Simulation summary

Ba$_{4}$SeSI$_{2}$ (#10) was studied in r2SCAN+rVV10, where its V/N equals 37.6 Å³ per atom.
Within r2SCAN, Y$_{2}$Ni$_{3}$Cu (#194) is found to have a V/N of 15.5 Å³ per atom.
Cu$_{6}$Zn$_{2}$Si (#12) was studied in r2SCAN, where its V/N equals 12.0 Å³ per atom.
Sr$_{2}$AlZrO$_{6}$ (#225) was studied in r2SCAN, where its V/N equals 12.5 Å³ per atom.
Within r2SCAN+rVV10, Tl2MgCdBr6 (R-3) is found to have a V/N of 29.8 Å³ per atom.
Within r2SCAN+U+rVV10, Tl2MnFeCl6 (C2/m) is found to have a V/N of 24.2 Å³ per atom.
Sr2NbMoO6 (Fm-3m) was studied in r2SCAN+U, where its V/N equals 13.2 Å³ per atom.
Within r2SCAN+U, ZnFeO(BO3) (Pmc21) is found to have a V/N of 9.7 Å³ per atom.
Within r2SCAN+U, RbTl$_{2}$PuF$_{6}$ (#14) is found to have a V/N of 21.7 Å³ per atom.
La$_{4}$Co$_{3}$ (#166) was studied in r2SCAN, where its V/N equals 25.1 Å³ per atom.
TlGeF5 (C2/c) was studied in r2SCAN, where its V/N equals 15.7 Å³ per atom.
Co6GeSi (P4/mmm) was studied in r2SCAN, where its V/N equals 11.0 Å³ per atom.